When Feᵢ in 4H-SiC (4H polytype, charge +2) is calculated with r²SCAN (remark: such values missed their lab check; the frozen core may make Si's shifts 10 to 20% too large), the Si 2p binding-energy shift from the defect-free crystal in the initial-state approximation (average of 3 atoms 2.1 Å from the defect center) is 1.35 eV, the Si 2p binding-energy shift from the defect-free crystal in the initial-state approximation (average of 3 atoms 2.6 Å from the defect center) is 0.95 eV and the Si 2p binding-energy shift from the defect-free crystal in the initial-state approximation (average of 3 atoms 3.6 Å from the defect center) is 0.76 eV.
We ran r²SCAN on the F_O–v_Hf pair in hafnon (HfSiO₄) (charge -1) (remark: such values missed their lab check) and found that its ΔEB(Si 2p) w.r.t. perfect bulk (initial-state approx., 1 atom, 2.9 Å from defect center) is -0.89 eV, its ΔEB(O 1s) w.r.t. perfect bulk (initial-state approx., 1 atom, 3.1 Å from defect center) is 2.27 eV, its ΔEB(O 1s) w.r.t. perfect bulk (initial-state approx., 1 atom, 3.2 Å from defect center) is -1.56 eV, its O 1s binding-energy shift from the defect-free crystal in the initial-state approximation (average of 2 atoms 3.3 Å from the defect center) is -0.18 eV, its initial-state O 1s core-level binding energy shift relative to the pristine crystal, averaged over 2 atoms at 3.5 Å from the defect center (lower value of 2 inequivalent site types at that distance) is -0.03 eV and its initial-state O 1s core-level shift (CLS, binding-energy scale) from pristine bulk for one atom in the shell 3.5 Å from the defect center, higher in value of the shell's 2 site classes is 0.02 eV.
We ran r²SCAN on C on O's site next to interstitial K in alpha-quartz SiO2 (P3221) (charge -1) (remark: such values missed their lab check; the frozen core may make Si's shifts 10 to 20% too large) and found that its ΔEB(Si 2p) w.r.t. perfect bulk (initial-state approx., 1 atom, 1.6 Å from defect center) is -1.55 eV, its ΔEB(Si 2p) w.r.t. perfect bulk (initial-state approx., 1 atom, 3.5 Å from defect center) is -1.52 eV, its ΔEB(Si 2p) w.r.t. perfect bulk (initial-state approx., 1 atom, 4.2 Å from defect center) is -0.96 eV, its ΔEB(Si 2p) w.r.t. perfect bulk (initial-state approx., 1 atom, 4.4 Å from defect center) is -1.62 eV and its ΔEB(Si 2p) w.r.t. perfect bulk (initial-state approx., 1 atom, 4.5 Å from defect center) is -1.63 eV.